Simulation summary

| Crystal | Space group | Functional | Result |
|---|---|---|---|
| Ag2InBS4 | I-4, No. 82 | r2SCAN shifted to the HSE06 gap | no(589 nm) 2.75; n (E ∥ c, λ = 589 nm) 2.73 |
| Ag2HgSI2 | Cmc21, No. 36 | r2SCAN+rVV10 | number of electrons in occupied 5p states per I atom 5.5; iodine 5p band centre (filled states only, valence band top at zero) -2.12 eV |
| lanthanum palladium fluoride LaPdF7 | P21/c, No. 14 | DFT-r2SCAN | elastic stiffness C46 -17.8 GPa |
| intermetallic La7Co2Sn3 | Cmmm, No. 65 | DFT-r2SCAN | number of electrons in occupied 5s states per Sn atom 1.4; band center ε_5s − EF of occupied Sn states -6.71 eV; number of electrons in occupied 5p states per Sn atom 3.0; band center ε_5p − EF of occupied Sn states -1.39 eV |
| lithium magnesium technetium nitride LiMg2TcN4 | Pmn21, No. 31 | DFT-HSE06 | calculated min. direct gap 3.26 eV; bandgap calculated with spin–orbit coupling (SOC) 3.17 eV |
| Sc2HgTl | Fm-3m | DFT-r2SCAN | lightness (L*) 77; a* value -1; CIE b* -2; CIELAB chroma C* 2 |
| intermetallic HfMnAl2 | P4/mmm, No. 123 | DFT-r2SCAN | imaginary part of the dielectric constant due to interband transitions at 3 eV 14; imaginary part of the dielectric constant due to interband transitions at 5 eV 9.5 |
| barium gold tin phosphide Ba2Au2SnP | P-6m2, No. 187 | DFT-r2SCAN | imaginary part of the dielectric constant due to interband transitions at 0.5 eV 6.5; imaginary part of the dielectric constant due to interband transitions at 0.75 eV 8.5; imaginary part of the dielectric constant due to interband transitions at 1 eV 9.1; imaginary part of the dielectric constant due to interband transitions at 1.25 eV 15; imaginary part of the dielectric constant due to interband transitions at 1.5 eV 16; imaginary part of the dielectric constant due to interband transitions at 2 eV 10 |
| chromium tin sulfide CrSnS3 | R-3, No. 148 | r2SCAN+rVV10 | number of electrons in occupied 3d states per Cr atom 4.7; chromium 3d band centre (filled states only, valence band top at zero) -2.55 eV; number of electrons in occupied 5s states per Sn atom 1.5; tin 5s band centre (filled states only, valence band top at zero) -6.90 eV; number of electrons in occupied 5p states per Sn atom 1.8; number of electrons in occupied 3p states per S atom 4.6 |
| C14H14BrFO | P1, No. 1 | r2SCAN+rVV10 | convex hull distance ΔE_hull 183 meV atom⁻¹; cohesive energy 4.87 eV per atom; volumetric mass density 1.69 g/cc |
| lanthanum yttrium oxide La3Y13O24 | C2, No. 5 | DFT-r2SCAN | ratio of bulk to shear moduli (K/G) 2.38; longitudinal speed of sound 6.49 km/s; speed of sound (transverse waves) 3.37 km/s; mean sound velocity vm 3.77 km/s; characteristic Debye temperature Θ 450 K; κ_min 1.2 W/(m·K) |
| Ca5AgAu2 | I4/mcm | DFT-r2SCAN | DOS at EF with SOC 0.60 per eV per atom |